First-principles data

## O-covered Mo(110) (0.50 ML, threefold sites, 2×1), surface Mo atom (bonded to 2 O and 10 Mo, and to S of the adsorbate; 1.1 Å below the adsorbate-free surface's top heavy atom) beside reacted BuSH (split into C4H9S (on Mo) and H (on Mo)), adsorbate coverage of 0.89 per nm²
PBEsol ΔSCF on r2SCAN+rVV10 geometries results
remark: its lab check passed, but had no case like this; other products may be lower
binding energy E_b of the molybdenum 3d5/2 level with respect to the Fermi energy after calibration to one experimental line: 228.28 eV
ΔE_B(Mo 3d5/2) relative to the substrate line: 0.38 eV